We ran r²SCAN on an O vacancy with added SH near the interface of amorphous HfO2 on amorphous In2O3 (0.6 Å into the amorphous In2O3 from interface 1) (remark: one site in one model; a metastable level in HSE06; the glass itself may hold the carrier; the passivant doesn't stay bonded at the defect; includes a wider rearrangement of the stack; its depth differs with its charge; the same calculation in HSE06 missed its lab check) and found that its Et − Ev (+5/+4), a-In2O3 is 1.05 eV.